Calculated properties

[r2SCAN+rVV10] ordered Ba0.25Ca0.75Se (space group P4/mmm, no. 123): vibrational free energy at 50 K = 24 meV per atom, vibrational free energy at 100 K = 19 meV per atom, vibrational free energy at 200 K = -5 meV per atom, vibrational free energy at 298 K = -40 meV per atom, vibrational free energy at 600 K = -191 meV per atom, vibrational free energy at 1000 K = -451 meV per atom
[HSE06+SOC] CaZrN2 (space group R-3m, no. 166), electrons in the conduction band: Seebeck coefficient S at T = 600 K and doping concentration 1e+18 cm⁻³ = -563 μV/K, Seebeck coefficient S at T = 600 K and doping concentration 1e+19 cm⁻³ = -366 μV/K, Seebeck coefficient S at T = 600 K and doping concentration 1e+20 cm⁻³ = -180 μV/K, Seebeck coefficient S at T = 600 K and doping concentration 1e+21 cm⁻³ = -54 μV/K
[r2SCAN+SOC] CdZn2O3 (space group Cc, no. 9), hole carriers (remark: The undoped crystal's own electrons and holes change the coefficient by 10 μV/K or more up to 10¹⁸ per cm³ at 600 K and up to 10¹⁹ at 900 K, and the second set's often at heavier doping and lower temperature too. Those values, of which some even have their sign reversed, hang on the gap, and on giving electrons and holes the same relaxation time. r2SCAN usually makes a gap too narrow. HSE06 gives these bands a gap of 1.72 eV): Seebeck coefficient S at T = 900 K and doping concentration 1e+18 cm⁻³ = -204 μV/K, Seebeck coefficient S at T = 900 K and doping concentration 1e+19 cm⁻³ = 282 μV/K, Seebeck coefficient S at T = 900 K and doping concentration 1e+20 cm⁻³ = 408 μV/K, Seebeck coefficient S at T = 900 K and doping concentration 1e+21 cm⁻³ = 220 μV/K
[r2SCAN and r2SCAN+rVV10] Sr4OBr6 (space group P63mc) (remark: signs depend on the cell's orientation): linear electro-optic coefficient r51 = -0.58 pm/V, linear electro-optic coefficient r13 = -0.27 pm/V, linear electro-optic coefficient r33 = -0.10 pm/V
[r2SCAN meta-GGA] NaAgO (space group I4/mmm, no. 139): E_form = -0.9 eV/atom
[r2SCAN+SOC] NaTlO2 (space group R-3m, no. 166) (remark: The undoped crystal's own electrons and holes change the coefficient by 10 μV/K or more up to 10¹⁹ per cm³ at 900 K, and the second set's often at heavier doping and lower temperature too. Those values hang on the gap, and on giving electrons and holes the same relaxation time. r2SCAN usually makes a gap too narrow. HSE06 gives these bands a gap of 1.80 eV): Seebeck coefficient along a at zero doping and T = 600 K = -656 μV/K, Seebeck coefficient along a at zero doping and T = 900 K = -432 μV/K, intrinsic Seebeck coefficient along the c axis at 600 K = -818 μV/K, intrinsic Seebeck coefficient along the c axis at 900 K = -531 μV/K
[r2SCAN meta-GGA] pyrite-type PdAs2: average phonon frequency of the Pd atoms = 173 cm⁻¹, average phonon frequency of the As atoms = 189 cm⁻¹
[r2SCAN meta-GGA] rock-salt ScSb (space group Fm-3m, no. 225): TCR at 300 K = 0.37 % per K, ρ(77 K) = 2.2 μΩ-cm, ρ_wire (8 nm, 300 K, best of three axes) = 64 μΩ-cm, current-weighted carrier mean free path ℓ (300 K) = 31 nm, τ_Drude (300 K) = 42 fs, electronic heat conductivity λe at 300 K by the Wiedemann–Franz–Lorenz law = 44 W m⁻¹ K⁻¹